Calculated properties

[hybrid DFT (HSE06)] NaLaO(OH)2 in #69: energy of formation = -2.0 eV per atom
[DFT (r2SCAN)] Cs3Pb2F7 in #62: volume = 24 Å³ per atom